First-principles data

hydroxylated (101) face of α-cristobalite SiO$_{2}$ with 4.9 OH nm⁻² present as single silanols, band of the rock of CH3 bonded to Si (the highest in wavenumber of 3 such; 3 modes per cell) at the reacting site before the step O-SiMe3* + ZnEt2 → O-ZnEt* + SiMe3Et (earlier: SiMe3(NMe2) binds at O-H and loses NMe2 as HNMe2), 1.6 nm² supercell
functional: r2SCAN+rVV10
remark: not checked against measurements
IR intensity per cell from the dynamic dipole normal to the surface: 33 km/mol

otherwise H-passivated Si(001)-(2×1) surface, band of the Si-Cl stretch of Cl bonded to Si (one mode per cell) at the reacting site before the step Cl* + H* → HCl(g) (with both atoms from the first of two neighbouring top atoms that aren't dimerised (SiH-Cl and GeH-H); each site atom also has an outer H), 2.4 nm² supercell
functional: PBEsol
remark: not checked against measurements
IR intensity per cell from the dynamic dipole normal to the surface: 21 km/mol